Computed values

r2SCAN+rVV10 predicts that Cl6 K1 La1 Pu1 (space group P-31c) has a distance between the nearest lanthanum and chlorine atoms of 2.81 Å, a distance between the nearest plutonium and chlorine atoms of 2.83 Å and a distance between the nearest potassium and chlorine atoms of 3.10 Å.

r²SCAN predicts that O7 Pu2 Rb3 (space group I4/mmm) has a distance between the nearest plutonium and oxygen atoms of 1.93 Å and a distance between the nearest rubidium and oxygen atoms of 2.92 Å.

r²SCAN gives Rh3 Ru3 V2 (space group Pmmm) a minimum Rh–Rh interatomic distance of 2.66 Å, a distance between the nearest ruthenium and rhodium atoms of 2.66 Å and a distance between the nearest vanadium and ruthenium atoms of 2.66 Å.

r²SCAN gives Bi2 Ti4 Zn1 (space group I4/mcm) a minimum Zn–Zn interatomic distance of 2.50 Å, a distance between the nearest titanium and zinc atoms of 2.69 Å and a distance between the nearest titanium and bismuth atoms of 2.91 Å.

r2SCAN+rVV10 gives Ba6As2PO (space group P21/c) a distance between the nearest barium and oxygen atoms of 2.72 Å, a distance between the nearest barium and phosphorus atoms of 3.08 Å and a distance between the nearest barium and arsenic atoms of 3.30 Å.

r2SCAN+rVV10 gives Ce3 Np1 Se8 Tl3 (space group R-3m) a distance between the nearest neptunium and selenium atoms of 2.85 Å, a distance between the nearest cerium and selenium atoms of 2.96 Å and a distance between the nearest thallium and selenium atoms of 3.31 Å.

r²SCAN predicts that Co1 Mn1 P2 Zr1 (space group I-4m2) has a distance between the nearest cobalt and phosphorus atoms of 2.19 Å, a distance between the nearest manganese and phosphorus atoms of 2.19 Å and a distance between the nearest zirconium and phosphorus atoms of 2.87 Å.

r²SCAN predicts that Cl12 Fe1 Sc7 (space group R-3) has a distance between the nearest iron and scandium atoms of 2.38 Å and a distance between the nearest scandium and chlorine atoms of 2.51 Å.

r2SCAN+U gives Ca1 Ge2 Mn1 O7 (space group C2) a distance between the nearest germanium and oxygen atoms of 1.74 Å, a distance between the nearest manganese and oxygen atoms of 1.87 Å and a distance between the nearest calcium and oxygen atoms of 2.24 Å.

r2SCAN+rVV10 gives Au1 Cs4 F2 H1 (space group P2/m) a distance between the nearest cesium and fluorine atoms of 2.95 Å, a distance between the nearest cesium and hydrogen atoms of 3.26 Å and a distance between the nearest cesium and gold atoms of 3.39 Å.

r²SCAN predicts that Ag2 Si2 Y5 (space group Cmce) has a minimum Si–Si interatomic distance of 2.54 Å, a distance between the nearest yttrium and silicon atoms of 2.99 Å and a distance between the nearest yttrium and silver atoms of 3.01 Å.

r2SCAN+rVV10 gives C16H36I8N4O4Pb3 (space group P-1) a distance between the nearest lead and iodine atoms of 3.14 Å.

r²SCAN gives CeFe2Al8 (space group Pbam) a distance between the nearest iron and aluminum atoms of 2.32 Å and a distance between the nearest cerium and aluminum atoms of 3.14 Å.

r²SCAN gives Pd4PtAu4 (space group I4/mmm) a distance between the nearest palladium and gold atoms of 2.81 Å and a distance between the nearest palladium and platinum atoms of 2.81 Å.

r²SCAN gives Mo2 W1 (space group C2/m) a minimum Mo–Mo interatomic distance of 2.73 Å and a distance between the nearest tungsten and molybdenum atoms of 2.73 Å.

r2SCAN+rVV10 gives Ag1 Ce2 Rb1 Se4 (space group Cmcm) a distance between the nearest silver and selenium atoms of 2.62 Å, a distance between the nearest cerium and selenium atoms of 2.96 Å and a distance between the nearest rubidium and selenium atoms of 3.34 Å.

r²SCAN gives Al1 Cu6 Y12 (space group Im-3) a minimum Cu–Cu interatomic distance of 2.43 Å, a distance between the nearest yttrium and copper atoms of 2.73 Å and a distance between the nearest yttrium and aluminum atoms of 3.47 Å.

r²SCAN predicts that Sc4AsTeSe2 (space group P2/m) has a distance between the nearest scandium and selenium atoms of 2.67 Å, a distance between the nearest scandium and arsenic atoms of 2.70 Å and a distance between the nearest scandium and tellurium atoms of 2.91 Å.

r²SCAN gives Ba1 La1 N1 O1 (space group Pmc21) a distance between the nearest lanthanum and nitrogen atoms of 2.37 Å, a distance between the nearest lanthanum and oxygen atoms of 2.38 Å and a distance between the nearest barium and oxygen atoms of 2.61 Å.

r²SCAN predicts that Ga2 Mn6 Sn4 Tm1 (space group P6/mmm) has a distance between the nearest manganese and gallium atoms of 2.60 Å, a distance between the nearest manganese and tin atoms of 2.85 Å, a minimum Sn–Sn interatomic distance of 2.91 Å and a distance between the nearest thulium and tin atoms of 2.97 Å.

r2SCAN+rVV10 predicts that Rb2KAu3As2 (space group R-3m) has a distance between the nearest gold and arsenic atoms of 2.50 Å, a distance between the nearest rubidium and arsenic atoms of 3.35 Å and a distance between the nearest potassium and gold atoms of 3.86 Å.

r²SCAN predicts that Ca1 Cu1 Pt1 Y1 (space group Amm2) has a distance between the nearest platinum and copper atoms of 2.62 Å, a distance between the nearest yttrium and platinum atoms of 2.96 Å and a distance between the nearest calcium and copper atoms of 3.00 Å.

r²SCAN gives NiInGe (space group F-43m) a distance between the nearest nickel and germanium atoms of 2.57 Å and a distance between the nearest nickel and indium atoms of 2.57 Å.

r²SCAN predicts that Ti12CoGa3 (space group Pmm2) has a distance between the nearest titanium and cobalt atoms of 2.62 Å, a minimum Ti–Ti interatomic distance of 2.67 Å and a distance between the nearest titanium and gallium atoms of 2.82 Å.

r²SCAN predicts that Ba1 In3 Ir1 (space group Pnma) has a distance between the nearest iridium and indium atoms of 2.65 Å and a distance between the nearest barium and indium atoms of 3.46 Å.

r2SCAN+rVV10 gives Fr3 Se2 Te2 (space group P-1) a minimum Se–Se interatomic distance of 2.36 Å, a minimum Te–Te interatomic distance of 2.87 Å and a distance between the nearest francium and selenium atoms of 3.55 Å.

r²SCAN gives K1 O12 Rb4 U3 (space group Im-3m) a distance between the nearest uranium and oxygen atoms of 1.87 Å, a distance between the nearest potassium and oxygen atoms of 2.55 Å and a distance between the nearest rubidium and oxygen atoms of 3.13 Å.

r2SCAN+U gives F8 Sn2 Tl1 V1 (space group P-1) a distance between the nearest vanadium and fluorine atoms of 1.92 Å, a distance between the nearest tin and fluorine atoms of 2.04 Å and a distance between the nearest thallium and fluorine atoms of 2.72 Å.

r2SCAN+U gives Co1 Li5 Ni4 O10 (space group C2/m) a distance between the nearest nickel and oxygen atoms of 1.88 Å, a distance between the nearest cobalt and oxygen atoms of 1.91 Å and a distance between the nearest lithium and oxygen atoms of 1.99 Å.

r2SCAN+rVV10 predicts that SbH (space group C2/m) has a minimum H–H interatomic distance of 0.75 Å and a minimum Sb–Sb interatomic distance of 2.86 Å.

r²SCAN gives Ba1 Cu1 Zn1 (space group P-6m2) a distance between the nearest copper and zinc atoms of 2.58 Å and a distance between the nearest barium and copper atoms of 3.45 Å.

r2SCAN+rVV10 gives Bi1 Sn2 Te3 Y6 (space group C2/m) a distance between the nearest yttrium and tin atoms of 3.01 Å, a distance between the nearest yttrium and bismuth atoms of 3.09 Å and a distance between the nearest yttrium and tellurium atoms of 3.12 Å.